First-principles data

With PBE, we obtain for W2SeTe3 (P-3m1) (remark: doubtful: it includes the strain energy of another functional's geometry) an energy relative to the P3m1 order with 7% unlike pairs of 1.012 meV/atom.